Calculated properties

compound  system  method  remark  result
reaction Al(CH3CH(CH2)CH3)(N(CH3)2)* → Al(CH3CH(CH2)CH3)* + N(CH3)2* on Al-terminated Al3Ti(110)  -  optB88-vdW//rev-vdW-DF2  the same calculation in rev-vdW-DF2 missed its lab check  forward activation barrier from the adsorbed reactant 0.82 eV
NH2/NH-terminated amorphous Si3N4 (4.3 NH2/nm², 4.3 NH/nm²)  HfCl4 adsorbed on a full inhibitor layer of hexafluoroacetylacetone (enol) (bound by Hhfac + NH2* → C5HO2F6* + NH3; 1.7 per nm²), in-plane cell area 1.16 nm²  HSE06-D3(BJ)//r²SCAN+rVV10  not checked against measurements; one patch of a glass that a learned potential made; the slab has a lower form  energy change on adsorption of the intact molecule (negative if bound) -0.83 eV
AlMe3 adsorbed on GaN(0001), with three Cl for every four top Ga atoms  adsorbed without dissociation, 0.95/nm²  HSE06-D3//r²SCAN+rVV10  not checked against measurements; the slab has an unscreened polarization field; at best metastable, as a reacted form is lower in r2SCAN+rVV10; a bond of the surface opens  E_ads (vs. ½ Al2Me6) -0.58 eV
dried amorphous SiO2, with strained, exposed Si and 1.4 free OH per nm²  reaction Mo(CO)6 → Mo(CO)5* + CO, 1.45 nm² cell, gas at 10 Pa  transition-state theory on HSE06-D3(BJ)//r²SCAN+rVV10  r2SCAN+rVV10 missed its lab check on sticking probabilities; one patch of a glass that a learned potential made; the slab has a lower form  Arrhenius activation energy of the reaction from the adsorbed state at 250 °C 1.29 eV; log10 of the surface reaction rate constant relative to the adsorbed state, k in s⁻¹, T = 250 °C 0.9; log10 of the reverse rate constant in s⁻¹ at 250 °C 8.1; log10 of the reactive sticking probability at 250 °C -9.9
Ru(EtCp)(dmpd) adsorbed on Ru(0001) precovered with 3.8 NH per nm²  1.59 nm² cell, dmpd: 2,4-dimethylpentadienyl  RPBE//rev-vdW-DF2  the same calculation in rev-vdW-DF2 missed its lab check on clean surfaces  energy of adsorption (negative = exothermic) 1.18 eV; weakening of adsorption relative to the clean surface (positive if weaker) 0.55 eV
amorphous phase of TiO2  one Ar atom, lowest-energy site in one cell, centered 2.11 Å from the nearest atom of the pristine glass, shortest contact Ar–O 2.61 Å  r²SCAN on r²SCAN+rVV10 geometries  not checked against measurements; a learned potential made the glass  incorporation energy relative to the isolated gas species (negative if bound) 1.47 eV
adsorbed CH3C(O)CHC(CH2)O on Si-terminated NiSi2(111)  -  rev-vdW-DF2  this method missed its lab check  formation energy w.r.t. CH4(g) + H2O(g) + H2(g) 4.33 eV
amorphous InGaZnO4 generated with a cooling rate of 270 K/ps  O atom (bonded to 3 In and 1 Zn; to 3 In and 2 Zn without the defect; 3.16 Å from the defect) at an O vacancy (charge 0; the missing O was bonded to 2 In and 2 Zn; nearest metals In at 1.4 Å, Zn at 2.0 Å, Zn at 2.0 Å, Zn at 3.3 Å and Ga at 3.3 Å)  r²SCAN  not checked against measurements; a learned potential made the glass; the structure isn't a minimum in HSE06; includes a lasting rearrangement of the glass; with the core hole its sign may differ  O 1s XPS binding energy shift (initial-state approximation) referenced to the mean of all O sites in the defect-free film -0.29 eV; change in the atom's initial-state O 1s binding energy on introducing the defect -0.02 eV